Simulation summary

HISS predicts that an S-vacancy–2F complex near the interface of an amorphous Al2O3 overlayer on monolayer MoS2 (1.5 Å into the monolayer MoS2 from interface 1) (remark: one site in one model; includes a wider rearrangement of the stack; its depth differs with its charge; the same calculation in HSE06 missed its lab check) has a (0/-1) charge transition level above the VBM of monolayer MoS2 of 1.20 eV.